We ran PBEsol on a sheet of TiSn2Se6 (+1.5% uniaxial strain along a shortest lattice vector) and found that its work function is 5.74 eV.
When a 2D form of HgSiS3 is calculated with PBE (remark: doubtful), the work function is 5.08 eV.
When a sheet of Ca2CuO2Br2 (+0.8% biaxial strain in its plane) is calculated with LDA, the work function is 5.69 eV.
When a sheet of LiGaSSe is calculated with HSE06 (remark: doubtful: this k-mesh is coarse for a metal), the work function is 6.09 eV.
We ran RPBE on a 2D form of ZrTiSe4 (-1% biaxial strain in its plane) (remark: doubtful: the k-mesh, or the interpolation on it, may be too coarse) and found that its work function is 5.24 eV.
We ran PBE on a 2D form of HfSnSe2Te2 (-3% biaxial strain in its plane) (remark: doubtful) and found that its work function is 5.15 eV.
We ran PBE+D3 on a 2D form of InAsS4 (+4% biaxial strain in its plane) and found that its work function is 6.37 eV.
We ran PBEsol on a 2D form of HfSTe and found that its work function is 4.68 eV.
We ran r2SCAN on a 2D form of VPBr (remark: doubtful) and found that its work function is 4.12 eV.
When a 2D form of VMoSe4 is calculated with PBE, the work function is 5.44 eV.
We ran PBEsol on a sheet of WMoO6 (remark: doubtful) and found that its work function is 8.44 eV.
We ran PBEsol on a sheet of VFeI6 and found that its work function is 5.44 eV.
We ran LDA on a 2D form of Zr2Se3Te (remark: doubtful) and found that its work function is 5.29 eV.
We ran PBEsol on a 2D form of TiSeS (remark: doubtful) and found that its work function is 5.61 eV.
We ran PBE on a 2D form of GeBi2Te4 (+6% biaxial strain in its plane) (remark: doubtful) and found that its work function is 5.54 eV.
When a 2D form of NbMoS3Se is calculated with PBEsol (remark: doubtful), the work function is 5.95 eV.
When a 2D form of FeI2 is calculated with r2SCAN, the work function is 5.08 eV.
When a 2D form of WReS4 (+1% uniaxial strain in its plane, at right angles to a shortest lattice vector) is calculated with PBE, the work function is 4.35 eV.
When a 2D form of NbSSe is calculated with PBEsol, the work function is 5.83 eV.
We ran r2SCAN on a 2D form of ZrSnSe4 and found that its work function is 6.01 eV.
When a 2D form of VTe2 (on the lattice of TaTe2) is calculated with LDA, the work function is 4.89 eV.
We ran LDA on a 2D form of Ta2PdS6 and found that its work function is 5.72 eV.
We ran r2SCAN on a 2D form of TiTe2 and found that its work function is 4.98 eV.
We ran LDA on a 2D form of TiSe2 and found that its work function is 5.63 eV.